{"formula": "Au3Li3Mn2", "sg": "Pmmm", "xc": "HSE06 hybrid DFT", "remark": "not the ground state", "softest optical mode frequency at q = 0 (negative if unstable) [cm^-1]": 30.92}
{"formula": "Al", "sg": "Ia-3", "xc": "r2SCAN meta-GGA", "softest optical mode frequency at q = 0 (negative if unstable) [cm^-1]": -117.1}
{"formula": "SnCa6SiO2", "sg": "P4/mmm", "xc": "DFT (PBEsol)", "softest optical mode frequency at q = 0 (negative if unstable) [cm^-1]": 54.02}
{"formula": "SnAlTi4", "sg": "P-6m2", "xc": "SevenNet-0 (machine-learned potential)", "softest optical mode frequency at q = 0 (negative if unstable) [cm^-1]": 12.36}
{"formula": "YAgS2", "sg": "Amm2", "xc": "PET-OMat-S (machine-learned potential)", "softest optical mode frequency at q = 0 (negative if unstable) [cm^-1]": -32.48}
{"formula": "Ta2HfSiC3", "sg": "R3m", "xc": "SevenNet-l3i5 (machine-learned potential)", "softest optical mode frequency at q = 0 (negative if unstable) [cm^-1]": 82.30}
{"formula": "V3Ag", "sg": "Pm-3m", "xc": "PET-OMAD-S (machine-learned potential)", "softest optical mode frequency at q = 0 (negative if unstable) [cm^-1]": 132.2}
{"formula": "CdZn2S3", "sg": "Cmc21", "xc": "DFT (PBEsol)", "softest optical mode frequency at q = 0 (negative if unstable) [cm^-1]": 55.37}
{"formula": "Mn2CrMgB4", "sg": "Pmmm", "xc": "SevenNet-0 (machine-learned potential)", "softest optical mode frequency at q = 0 (negative if unstable) [cm^-1]": 127.7}
{"formula": "Ta5MgO12", "sg": "C2", "xc": "MACE-MPA-0 (machine-learned potential)", "remark": "doubtful: it relaxed to a cell whose proportions differ from the given one's by over 8%", "softest optical mode frequency at q = 0 (negative if unstable) [cm^-1]": -53.41}
{"formula": "RuRbCs2F6", "sg": "I4/m", "xc": "PET-OMat-S (machine-learned potential)", "softest optical mode frequency at q = 0 (negative if unstable) [cm^-1]": 29.94}
{"formula": "Pt5GaAs", "sg": "P4/mmm", "xc": "DFT (PBEsol)", "softest optical mode frequency at q = 0 (negative if unstable) [cm^-1]": 66.30}
{"formula": "Fe2Ba2NaN3", "sg": "C2/c", "xc": "MACE-MPA-0 (machine-learned potential)", "softest optical mode frequency at q = 0 (negative if unstable) [cm^-1]": 60.13}
{"formula": "C28H20N2O2S2", "sg": "P21/c", "case": "at 2 GPa", "xc": "rVV10", "softest optical mode frequency at q = 0 (negative if unstable) [cm^-1]": 37.84}
{"formula": "SnAu3", "sg": "I4/mmm", "xc": "MACE-MPA-0 (machine-learned potential)", "softest optical mode frequency at q = 0 (negative if unstable) [cm^-1]": 54.72}
{"formula": "MoZrN2", "sg": "P3m1", "xc": "PET-OMat-S (machine-learned potential)", "softest optical mode frequency at q = 0 (negative if unstable) [cm^-1]": 65.82}
{"formula": "Ni3Pt2CoSi6", "sg": "P4mm", "xc": "MACE-MPA-0 (machine-learned potential)", "softest optical mode frequency at q = 0 (negative if unstable) [cm^-1]": 66.70}
{"formula": "SnBrCl", "sg": "Cmmm", "xc": "PET-MAD-S 1.6 (machine-learned potential)", "softest optical mode frequency at q = 0 (negative if unstable) [cm^-1]": -33.56}
{"formula": "ordered Ge0.875Si0.125", "sg": "P-4m2", "xc": "DFT (PBEsol)", "softest optical mode frequency at q = 0 (negative if unstable) [cm^-1]": 66.69}
{"formula": "Hf2TaSi2Ge", "sg": "Cmmm", "xc": "PET-MAD-S 1.6 (machine-learned potential)", "softest optical mode frequency at q = 0 (negative if unstable) [cm^-1]": -56.71}
{"formula": "Sn3SeTe2", "sg": "P-3m1", "xc": "PET-OMat-S (machine-learned potential)", "softest optical mode frequency at q = 0 (negative if unstable) [cm^-1]": -34.54}
{"formula": "In3Rh4Sc", "sg": "R-3m", "xc": "DFT (PBEsol)", "softest optical mode frequency at q = 0 (negative if unstable) [cm^-1]": 95.51}
{"formula": "K2PdSe2", "sg": "Cmc21", "xc": "MACE-MPA-0 (machine-learned potential)", "softest optical mode frequency at q = 0 (negative if unstable) [cm^-1]": 14.35}
{"formula": "MgSc2ZrO", "sg": "P4/mmm", "xc": "MACE-MPA-0 (machine-learned potential)", "softest optical mode frequency at q = 0 (negative if unstable) [cm^-1]": 150.8}